Cu2GeHgS2Se2 (space group #5), (100) slab / r²SCAN / E_vac − E_VBM 5.01 eV
Ca4O6Pd (space group #167), (11-20) slab / r2SCAN+rVV10 / E_vac − E_VBM 4.31 eV
CaCu2O2 (space group #62), (010) slab / r²SCAN / E_vac − E_VBM 4.03 eV
B2GeNi5O10 (space group #62), (010) slab / r2SCAN+U / E_vac − E_VBM 5.34 eV
O6PdSr4 (space group #167), (11-20) slab / r²SCAN / E_vac − E_VBM 3.58 eV
bridgmanite (MgSiO3) (space group Pnma), (120) surface / r²SCAN / E_vac − E_VBM 7.36 eV
tellurobismuthite (bismuth telluride), (0001) slab / r2SCAN+D4 / E_vac − E_VBM 5.65 eV; vs measured: Bi2Te3 (R-3m): ionisation energy = 5.3 eV (photoemission threshold)
AsCs2HgI6 (space group #225), (111) slab / r2SCAN+rVV10 / E_vac − E_VBM 5.64 eV
O9Sc2V4 (space group #165), (01-12) slab / r²SCAN / E_vac − E_VBM 3.62 eV
Ba3O5Ti (space group #140), (101) slab / r²SCAN / E_vac − E_VBM 4.32 eV
Hg2MgSe3 (space group #44), (010) slab / r2SCAN+rVV10 / E_vac − E_VBM 6.04 eV
Al2Br8Pb (space group #12), (110) slab / r2SCAN+rVV10 / E_vac − E_VBM 7.49 eV